Simulation summary

We ran PBE0-D4//rev-vdW-DF2 on solid Ru(C5Me5)(S2CNMe2)(CO) (molecular crystal, space group P-1, 4 formula units per primitive cell) (remark: the same calculation in rev-vdW-DF2 missed its lab check on differences between like compounds) and found that its energy of sublimation in the static-lattice approximation is 118.9 kJ/mol, its sublimation enthalpy at 298 K from the static energy with a −2RT correction is 113.9 kJ/mol and its D4 contribution to ΔE_sub (static) is 120.6 kJ/mol.
When solid Zr(C6H10NO)2(NEt2)2 (C6H10NO has SMILES CN=C(C)C=C(C)[O-]) (molecular crystal, space group C2/c, 2 formula units per primitive cell) is calculated with r2SCAN-D4//rev-vdW-DF2 (remark: the same calculation in rev-vdW-DF2 missed its lab check on differences between like compounds), the energy of sublimation in the static-lattice approximation is 119.4 kJ/mol, the sublimation enthalpy at 298 K from the static energy with a −2RT correction is 114.4 kJ/mol and the D4 contribution to ΔE_sub (static) is 82.7 kJ/mol.
When solid Zn(C10H23B2N2)2 (C10H23B2N2 has SMILES CB1[C-](C)B(C)N(C(C)C)N1C(C)C) (molecular crystal, space group P-1, 3 formula units per primitive cell, an ordered model of a disordered crystal) is calculated with rev-vdW-DF2 (remark: this method missed its lab check on differences between like compounds; this functional's sublimation energies depend on the pseudopotentials), the energy of sublimation in the static-lattice approximation is 146.7 kJ/mol, the sublimation enthalpy at 298 K from the static energy with a −2RT correction is 141.7 kJ/mol, the energy required to separate the crystal into isolated molecules frozen at their crystal geometry is 155.3 kJ/mol and the negative of the intramolecular strain energy in the crystal is -8.6 kJ/mol.
When solid Zr(C14H25N2)2(NEt2)2 (C14H25N2 has SMILES CC(=NC1CCCCC1)[N-]C1CCCCC1) (molecular crystal, space group P21/c, 4 formula units per primitive cell) is calculated with r2SCAN-D4//rev-vdW-DF2 (remark: the same calculation in rev-vdW-DF2 missed its lab check on differences between like compounds), the energy of sublimation in the static-lattice approximation is 159.0 kJ/mol, the sublimation enthalpy at 298 K from the static energy with a −2RT correction is 154.1 kJ/mol and the D4 contribution to ΔE_sub (static) is 120.2 kJ/mol.